{"formula": "2H-WSe2", "sg": "P6_3/mmc, No. 194", "case": "substitutional niobium impurity at the tungsten site neighboring a substitutional phosphorus impurity at the selenium site, 2H polytype, at the measured lattice, charge 0, atom: Nb with 1 P at 2.43 Å and 5 Se at 2.56 to 2.59 Å, part of the defect", "xc": "r²SCAN ΔSCF", "remark": "such values missed their lab check, which had only other elements", "core-level Nb 3d binding-energy shift (relative to Nb on W's site at charge -1) [eV]": 0.17, "initial-state part of the Nb 3d shift (relative to Nb on W's site at charge -1) [eV]": 0.26, "final-state (screening) part of the Nb 3d shift (relative to Nb on W's site at charge -1) [eV]": -0.09}